DFT results

Within DFT (LDA), InGa2B2As5 (Imm2) is found to have a directional harmonic mean hole mass ⟨1/m_h*⟩⁻¹ of 0.110 m₀.